Compound	Space group	Theory	Magnetic moment [μB/atom]
MoNS	P63/mmc, #194	r2SCAN+rVV10	0.0